Computed values

Crystal & System & Functional & Remark & Mean length of the S-Si bonds to the surface [Å] & Mean Bader charge of a molecule's largest adsorbed fragment [e] & Change in the cell's dipole moment from the uninhibited surface (positive if its positive end points outward) [e Å] \\
\hline
NH2/NH-terminated amorphous Si3N4 (4.3 NH2/nm², 4.3 NH/nm²) & inhibitor layer of ethanethiol (bound by EtSH + NH2* → C2H5S* + NH3), lateral cell area 1.16 nm², 0.9 molecules per square nanometre & r²SCAN+rVV10 & one patch of a glass that a learned potential made; the slab has a lower form; this layer may not form & 2.19 & -0.73 & -0.13 \\